{"formula": "tetrairon nitride", "sg": "Pm-3m", "case": "at the lattice parameters of V4N", "xc": "GGA-PBEsol", "average distance from each atom to its closest neighbor [Å]": 2.110, "average distance from the Fe site to its first coordination shell [Å]": 2.486}
{"formula": "Be12Zr", "sg": "I4/mmm", "xc": "GGA-PBE", "mean atomic volume [Å3/atom]": 9.1}
{"formula": "carbon", "case": "free-standing 2D crystal, in-plane uniaxial ε = -0.5%, ⊥ shortest lattice translation", "xc": "PW91", "remark": "doubtful: the k-mesh, or the interpolation on it, may be too coarse; without LO-TO splitting", "highest-frequency Γ mode without LO–TO splitting [cm⁻¹]": 1614}
{"formula": "ordered Ca3P0.5As1.5", "sg": "R-3m", "xc": "GGA-PBEsol", "mean atomic volume [Å3/atom]": 30.9}
{"formula": "boron nitride", "sg": "Fmm2", "case": "uniaxially strained by -1.2% along [100]", "xc": "LDA (VWN)", "average electron effective mass [mₑ]": 0.46}
{"formula": "In5GaAs5Sb", "sg": "P3m1", "xc": "PET-MAD-S 1.6 (machine-learned potential)", "remark": "without LO-TO splitting", "highest-frequency Γ mode without LO–TO splitting [cm⁻¹]": 246}
{"formula": "δ′-niobium nitride", "sg": "P6_3/mmc", "case": "-1% (11-20) biaxial strain", "xc": "GGA-PBE", "strain perpendicular to the (11-20) plane [%]": 0.652}
{"formula": "CaHgBiF", "sg": "P4/nmm", "xc": "PET-MAD-S 1.6 (machine-learned potential)", "remark": "doubtful: it relaxed to a cell whose proportions differ from the given one's by over 8%", "elastic constant C11 [GPa]": -59.41, "elastic constant C12 [GPa]": 158.7, "elastic constant C13 [GPa]": 32.93, "elastic constant C33 [GPa]": 42.69, "elastic constant C44 [GPa]": -109.2}
{"formula": "TaNbN2", "sg": "Pmm2", "xc": "PET-OMat-S (machine-learned potential)", "mean atomic volume [Å3/atom]": 11.0}
{"formula": "ordered Zn0.5Hg0.5S", "sg": "P-4m2", "case": "at the lattice parameters of CdHgS2", "xc": "PBE+D4", "remark": "doubtful: the gap is so narrow that the bands may be inverted", "hole effective mass (harmonic mean over directions) [mₑ]": 0.097}
{"formula": "HgSnAsBi", "sg": "R3m", "case": "at 2 GPa", "xc": "optB88-vdW", "mean density of states in a window of roughly ±0.2 eV centred on EF [states/eV per atom]": 0.367}
{"formula": "alpha-AlF3", "sg": "R-3c", "case": "+0.75% shear strain between [1-100] and [11-20]", "xc": "GGA-PBEsol", "lowest zone-center optical phonon frequency (negative if imaginary) [cm⁻¹]": 96.52, "ε∞ (isotropic average)": 1.980, "direction-averaged n(0)": 1.407, "lab value": "unstrained AlF3 (R-3c): refractive index 1.385"}